Computed values

- α-cristobalite SiO₂(101) surface with 4.9 single silanol groups/nm², reaction O-H* + ZrBr4 → O-ZrBr3* + HBr (first ligand exchange), 1.63 nm² surface cell: transition-state theory on HSE06-D3(BJ)//r2SCAN+rVV10 (remark: r2SCAN+rVV10 missed its lab check on barriers) base-10 logarithm of the forward reaction rate (s⁻¹ per vacant site) for the gaseous reactant at 1 Torr and 300 °C 4.0, base-10 logarithm of the forward reaction rate (s⁻¹ per vacant site) for the gaseous reactant at 1 Torr and 400 °C 3.3, base-10 log of the elementary-step rate constant, in s⁻¹, from the adsorbed initial state at 100 °C 4.1, base-10 log of the elementary-step rate constant, in s⁻¹, from the adsorbed initial state at 200 °C 5.9, base-10 log of the elementary-step rate constant, in s⁻¹, from the adsorbed initial state at 300 °C 7.1, base-10 log of the elementary-step rate constant, in s⁻¹, from the adsorbed initial state at 400 °C 7.9
- AlN(101̄0) with one NH₂ on each top Al and one H on each top N, with adsorbed CF₂, non-dissociative adsorption, θ = 1.08 nm⁻²: r2SCAN+rVV10 (remark: at best metastable, as a reacted form is lower in r2SCAN+rVV10) deformation energy of the surface 0.77 eV, deformation energy of the adsorbate 0.41 eV, interaction energy of the strained adsorbate and surface in the distortion/interaction analysis -2.38 eV, nonlocal correlation contribution to the adsorption energy (dispersion) -0.19 eV, ΔZPE of adsorption 0.08 eV, highest harmonic ν̃ of the adsorbate 1037 cm^-1